the C40 VSi2(0001) / 7 atomic planes of N-terminated rock-salt TiN(111) / C40 VSi2(0001) junction (listed from the bottom up, matched at 3:7:3 surface cells, strained by up to 0.6%, each crystal's close-packed rows turned from the last one's by 18° then 18°) was studied in LDA + Landauer transport (remark: the same calculation in r2SCAN missed its lab check on sharp joins of pure metals; an idealized interface; its magnetic state is unsure; a lower structure may exist), where its Sharvin-corrected specific resistance equals 5.27 fΩ m², its mean electron reflectivity equals 69.6 % and its Landauer conductance per unit area equals 0.1320 ×10¹⁵ S/m².